First-principles data

| Formula | Symmetry | Case | Method | Remark | Result |
|---|---|---|---|---|---|
| CH adlayer on Si-terminated RhSi(011), MnP structure type, axes chosen so that b < a < c | - | surface cell area 1.58 nm² | rev-vdW-DF2 | the surface itself rearranges | work function Φ at 2.5 nm⁻² 4.53 eV; mean Bader partial charge summed over each adsorbate, at 2.5 adsorbates per square nanometer -1.28 e; work function Φ at 5.1 nm⁻² 4.44 eV; mean Bader partial charge summed over each adsorbate, at 5.1 adsorbates per square nanometer -1.30 e; work function Φ at 7.6 nm⁻² 4.51 eV; mean Bader partial charge summed over each adsorbate, at 7.6 adsorbates per square nanometer -1.31 e |
| rutile TiO2 | - | (101) film at -0.5% biaxial strain, space group P21/c, the ideal rutile cell's axes, single domain at 0 K and fixed strain | PBEsol | the same calculation in r2SCAN+rVV10 missed its lab check; functionals disagree over twofold along one direction; its symmetry isn't settled; undoped rutile TiO2 comes out much too soft | lowest principal static k-value 335; second-largest eigenvalue of the total (electronic + ionic) dielectric tensor 340; largest principal static dielectric constant 960 |
| breakup of surface-bound CHC into adsorbed CH and a C adatom on the aluminum-terminated (110) face of gamma-phase TiAl | - | - | RPBE//rev-vdW-DF2 | - | activation barrier relative to the adsorbed reactant 0.95 eV |
| low-k organosilicate glass (SiCOH) with a 2:3 CH3:Si ratio (Si27C18O45H54 supercell) | - | reaction Si-CH3 + H2 → Si-H + CH4 of one molecule with one Si-CH3 bond, one bond selected for low E_product, r = 1.84 Å, θ(Si–C–X) = 107°/112°/113°, nearest neighbors of attacked Si: 3 O and 1 C, of leaving C: 3 H and 1 Si | r2SCAN on r2SCAN+rVV10 geometries | barely checked against measurements; the glass is a bond-switching model; other bonds change too; probably about 0.2 eV too low, to judge by coupled cluster on molecules | energy of the transition state with respect to the separated reactants (free molecule and glass) 3.08 eV; transition-state energy above the molecule's lowest state beside the bond 3.00 eV |
| a-GaZnO (Ga:Zn = 1:2) | - | Zn atom (bonded to 4 O; 3.76 Å from the defect) at an O vacancy (charge 0; the missing O was bonded to 4 Zn; nearest metals Zn at 1.5 Å, Zn at 1.5 Å, Zn at 1.8 Å, Ga at 2.9 Å and Zn at 3.0 Å) | r2SCAN | not checked against measurements; a learned potential made the glass; with the core hole its sign may differ | Zn 1s binding energy shift without final-state effects, relative to the Zn average in the defect-free film -0.60 eV; change in the atom's initial-state Zn 1s binding energy on introducing the defect -0.28 eV |
| reaction CNH* → NH* + C* on Ni/Si-terminated NiSi(010) (axes b < a < c) | - | - | optB88-vdW//rev-vdW-DF2 | the same calculation in rev-vdW-DF2 missed its lab check | activation barrier relative to the adsorbed reactant 1.11 eV |
| a-InGaO (In:Ga = 1:2) | - | O atom (bonded to 1 In and 2 Ga; 3.18 Å from the defect) at an O vacancy (charge 0; the missing O was bonded to 1 In and 2 Ga; nearest metals Ga at 1.6 Å, Ga at 1.8 Å, In at 2.2 Å, Ga at 3.2 Å and Ga at 3.5 Å) | r2SCAN | such values missed their lab check; a learned potential made the glass | nuclear quadrupole coupling constant C_Q of ¹⁷O 6.33 MHz; quadrupolar asymmetry parameter ηQ 0.23 |
| bixbyite diindium trioxide | - | defect pair of an indium vacancy defect and tin on the indium site (Vac_In–Sn_In), q = -1, S = 1/2, 6-fold and 6-fold coordinated In sites with mean O–In distances of 2.18 and 2.19 Å, approximate C1 symmetry | DD-PBE0 on HSE06 geometries | this charge is never the stable one | total spin population on the In atoms -0.02 electrons; total spin population on the O atoms 1.02 electrons; total spin population on the Sn atoms 0.00 electrons |
| non-polar orthorhombic (Pbcn) HfO2 with Mg on 3.12% of the cation sites and compensating vacancies on 1.56% of the O sites | - | clamped to the polar phase's (111) plane at +3% biaxial strain, in its own lowest orientation, one quasi-random Hf31MgO63 cell | r2SCAN+rVV10 | not checked against measurements | pseudocubic short-axis length 5.009 Å; bpc (apc ≤ bpc ≤ cpc) 5.196 Å; max(apc, bpc, cpc) 5.551 Å |
| Si2ON2 | Cmc21 | Rh on Si's site, in the growth that favours it most, with chemical potentials relative to the elements of -0.3 eV for Rh and -1.69 eV for Si | r2SCAN with HSE06 band edges | not converged with the cell's size; not checked against measurements | ΔEf(q = +2) with the Fermi energy at the VBM 5.10 eV; ΔEf(q = +1) with the Fermi energy at the VBM 5.00 eV; ΔEf(q = 0) with the Fermi energy at the VBM 6.67 eV; ΔEf(q = -1) with the Fermi energy at the VBM 9.73 eV; ΔEf(q = -2) with the Fermi energy at the VBM 14.06 eV; midgap formation energy 6.42 eV |
| α-cristobalite SiO2(101) with single silanols (one OH per surface Si) at 4.9 per nm² | - | reaction O-HfCl3* + H2Se → O-HfCl2(SeH)* + HCl (co-reactant's ligand exchange; following O-H* + HfCl4 → O-HfCl3* + HCl; the grafted Hf is bonded to one O and one OH of the surface), 1.63 nm² surface cell | rev-vdW-DF2//r2SCAN+rVV10 | not checked against measurements | precursor-state adsorption energy before reaction (negative = bound) -0.44 eV; energy of the separated products relative to the separated reactants 0.59 eV; overall reaction energy at the best site found, separated reactants to separated products 0.52 eV; energy of reaction from isolated reactants to adsorbed products, before any product desorbs 0.27 eV; E_des of the gaseous product 0.32 eV |
| CH3N(C)CH3* → CH3N(C)CH2* + H* on Al/Co-terminated CoAl(110) | - | - | rev-vdW-DF2 | not checked against measurements | reaction energy relative to isolated adsorbed species, without coadsorbate interactions 0.31 eV |